Computed values

r2SCAN run on tetragonal titanium palladium gallium antimonide Ti2Pd2GaSb (space group I-42d), (110) face, 8.5 Å film finished: work function φ = 4.2 eV
PBEsol run on cubic Hf-Rh-Cu-Al compound HfRhCuAl (space group F-43m), (110) face, 6.6 Å film finished: work function φ = 4.1 eV
MS1 run on nickel tin arsenide Ni5SnAs2, (001) slab, about 11 Å thick (on the ordered crystal's own axes), with Bi for the outermost As finished: work function φ = 4.2 eV
r2SCAN run on cubic chromium platinum boride Cr2Pt6B (space group Fm-3m), (111) face, 13.8 Å film finished: work function φ = 5.5 eV
AM05 run on trigonal Co-Pd-Ni compound CoPdNi4 (space group P3m1), (11-20) face, 6.3 Å film finished: work function φ = 4.2 eV
HSE06 run on tetragonal Mg-Sc-Au compound MgSc2Au2 (space group P4/mbm), (100) face, 7.6 Å film finished: work function φ = 3.7 eV
LDA run on orthorhombic scandium selenide ScSe5 (space group Cmcm), freestanding sheet, 2 layers (remark: doubtful) finished: work function φ = 5.7 eV
r2SCAN run on monoclinic Co-Pt compound Co7Pt3 (space group C2/m), (100) face, 12.8 Å film finished: work function φ = 4.7 eV